{"compound": "wurtzite Zn0.67Mg0.33O with Al on 12.5% of the cation sites and compensating vacancies on 6.25% of the cation sites", "system": "stress-free, one quasi-random Zn23Mg16Al6O48 cell", "method": "r²SCAN+rVV10", "(Z*11 + Z*22)/2 of Zn, mean, with axis 3 along c [e]": 1.97, "average Born effective charge of Zn along the c axis [e]": 2.03, "(Z*11 + Z*22)/2 of Mg, mean, with axis 3 along c [e]": 1.89, "average Born effective charge of Mg along the c axis [e]": 1.97, "(Z*11 + Z*22)/2 of Al, mean, with axis 3 along c [e]": 2.61, "average Born effective charge of Al along the c axis [e]": 2.69}
{"compound": "S at a subsurface interstitial site of Mo(110)", "system": "areal sulfur concentration 1.8 nm⁻², lowest-energy configuration with the atom 2.15–4.3 Å below the surface", "method": "rev-vdW-DF2", "remark": "metastable, as a structure with a displaced host atom lies over 1 eV lower", "height h of S above the top atoms of the bare surface [Å]": -4.21, "r(S–nearest Mo) [Å]": 2.13, "Bader net atomic charge Q(S) [e]": -1.07}
{"compound": "pair of neutral F and Tc atoms in vacuum", "system": "most stable electronic state found, E = 0 for the dissociated atoms", "method": "scalar-relativistic ωB97M-V", "remark": "not checked against measurements", "pair potential V(r) at r = 0.2 Å [eV]": 7365.3, "pair potential V(r) at r = 0.25 Å [eV]": 4589.5, "pair potential V(r) at r = 0.3 Å [eV]": 2988.2, "pair potential V(r) at r = 0.35 Å [eV]": 2032.1, "pair potential V(r) at r = 0.4 Å [eV]": 1438.6, "pair potential V(r) at r = 0.45 Å [eV]": 1050.7}
{"compound": "beta-Ga2O3", "space_group": "C2/m, no. 12", "system": "Zn replacing Ga (Zn(Ga)), Ga tetrahedral site, q = -1, defect density 1e20 cm⁻³, without phonon–carrier scattering, orientation-averaged", "method": "r²SCAN + T-matrix and Boltzmann transport", "remark": "this method missed its lab check on dopants that give free carriers; the defect's scattering is probably a little low; probably a little high, from the phonon mesh", "relative reduction in κph (300 K) [%]": 5.3, "increase in thermal resistivity at 300 K [m K/kW]": 3.0}
{"compound": "Al,Ga-codoped polar orthorhombic (Pca2_1) ZrO2 with Al on 3.12% and Ga on 3.12% of the cation sites and compensating vacancies on 1.56% of the O sites", "system": "no applied stress, random alloy modelled by one Zr30AlGaO63 SQS, single-domain, axis convention: 1 the longest axis, 3 parallel to P on the fluorite-referenced branch", "method": "DFT (r2SCAN)", "remark": "not checked against measurements", "elastic modulus C44 [GPa]": 67, "elastic modulus C55 [GPa]": 51, "elastic modulus C66 [GPa]": 87}
{"compound": "Σ21 [-111] symmetric tilt grain boundary with a (541) boundary plane in fcc gold", "method": "DFT (r2SCAN)", "remark": "not checked against measurements", "Griffith work of fracture of the perfect crystal on the boundary planes [J/m^2]": 2.13}
{"compound": "Ta", "space_group": "Im-3m, no. 229", "system": "hop of a single Ge impurity into an adjacent Ta vacancy, jump distance 2.86 Å, fractional displacement (0.5, 0.5, 0.5)", "method": "LAK + a wind-force scattering model", "remark": "the same calculation in r2SCAN missed its lab check; its sign is often wrong in transition metals", "electron-wind coefficient K = Z*_wind ρ for current along the jump (negative for a push along the electron flow) [μΩ-cm]": 91}
{"compound": "gaseous CF3OH⁺", "system": "doublet, cation of: trifluoromethanol", "method": "ωB97X-D3(BJ)", "min. signed Hirshfeld charge on one F atom [e]": 0.04, "highest Hirshfeld charge on any F atom [e]": 0.05, "net Hirshfeld charge on the C atom [e]": 0.39, "net charge on the OH group from Hirshfeld population analysis [e]": 0.49, "minimum F atomic spin population (Hirshfeld)": 0.00, "maximum Hirshfeld spin population on a single F atom": 0.02}